Simulation summary

With DD-PBE0 on HSE06 geometries, we obtain for Ca on Hf's site next to N on O's site in monoclinic HfO2 (space group P21/c) (charge +1, spin 1, on the O site with 3 Hf at a mean 2.08 Å, about C1 symmetry, nucleus: Hf with 7 O at 2.06 to 2.30 Å and 1 N at 2.93 Å, 2.93 Å from the atom with the most spin) (remark: the isotropic part lacks core polarization) a ¹⁷⁷Hf Fermi contact hyperfine interaction of 7.56 MHz and a dipolar ¹⁷⁷Hf hyperfine coupling constant T (A∥ = a_iso + 2T) of 0.88 MHz.